Hg1 K2 S2 (Pbcm)
functional: DFT-HSE06
computed bandgap energy: 3.20 eV

K2 Pt1 Se2 (Immm)
functional: DFT-HSE06
computed bandgap energy: 2.00 eV

Mg4 Se1 Te3 (P-4m2)
functional: DFT-HSE06
computed bandgap energy: 3.06 eV

As1 Dy1 Pt1 (P63/mmc)
functional: DFT-HSE06
remark: 4f levels left out
computed bandgap energy: 0.00 eV